DFT results

## 4H-SiC(0001) with a full H monolayer on the surface Si atoms, after 3.1 nm⁻² of the H have been replaced by Cl, 0.98 nm² cell
RPBE//r²SCAN+rVV10 results
remark: on the hexagonally stacked one of this polytype's two terraces; r2SCAN+rVV10 missed its lab check on level shifts
vacuum level shift relative to the unmodified surface, referenced to the electrostatic potential deep in the slab: 0.39 eV